YbMgNiH4 (space group P213) by DFT (r2SCAN) => mean electron mass 1.40 electron masses
Bi10O12(SeO4)3 (space group C2) by DFT (r2SCAN) => mean electron mass 0.86 electron masses